Calculated properties

Calculations on Pd2Pt2Al (space group C2/m, no. 12) (at the lattice parameters of Ni2Pt2Al) with LDA+SOC yield a density of electronic states g(E) within roughly 0.2 eV on either side of the Fermi level of 0.689 states/eV per atom.
With HISS, we obtain for Ba2Ga3Si (space group P6/mmm, no. 191) (biaxial ε∥ = -2%, (11-20) plane) a computed electronic band gap of 0.00 eV.
Calculations on InAl4N3As2 (space group I-4m2, no. 119) with GGA-PBEsol yield a V/N of 15.1 Å³/atom.
Calculations on Cs6Ag3AuI2 (space group I4mm, no. 107) with GGA-PBEsol yield a hole eff. mass (directional harmonic avg.) of 0.201 m₀, a GH of 6.85 GPa, a polycrystalline Young's modulus (Hill) of 17.05 GPa, a highest phonon frequency at q = 0 for the cell used in the calculation of 74.74 cm^-1, an enthalpy of mixing ΔH_mix from the P4/mmm end members Cs3Au2I and Cs3Ag2I of 1.277 meV per atom and a Hill-averaged Poisson ratio of 0.244.
Calculations on TiCu4 (space group I4/m) with r2SCAN+rVV10 yield a density of electronic states g(E) within roughly 0.2 eV on either side of the Fermi level of 0.478 states/eV per atom.
With r2SCAN+D3(BJ)-ATM, we obtain for ZrIrPdAl (space group F-43m, no. 216) a V/N of 16.1 Å³/atom.
Calculations on CsH2I (space group Pmmn, no. 59) with optB88-vdW yield a computed Eg^dir of 4.325 eV.
Calculations on LiAgGeO3 (space group P212121, no. 19) with r2SCAN+D3(BJ) yield a V/N of 12.1 Å³/atom.